Calculated properties

We ran LAK on r2SCAN geometries on a Zn atom (bonded to 4 O; 2.97 Å from the defect) at an O vacancy (charge +2; the missing O was bonded to 2 Ga and 1 Zn; nearest metals Ga at 1.8 Å, Ga at 2.0 Å, Zn at 2.3 Å, Zn at 3.0 Å and Zn at 3.7 Å) in amorphous InGaZnO4 of low density (5.24 g/cm³) (remark: such values missed their lab check; a learned potential made the glass; includes a lasting rearrangement of the glass) and found that its ⁶⁷Zn quadrupole coupling constant (C_Q) is 43.3 MHz.